second transition state of Ga-P bond rupture in the wet etching of GaP by aqueous HF2⁻ (cluster model Ga(OH)2(H2O)-PH2), 3 further explicit waters, etchant at 1 mol/L, a path on which the metal first binds the new group; at this point: H transfer by ωB97M-V/SMD//B3LYP-D4 -> Ga-P Wiberg bond order (bond to the leaving group) 0.76, intrinsic atomic orbital charge on the central Ga 1.22 e, intrinsic atomic orbital charge on the leaving P 0.06 e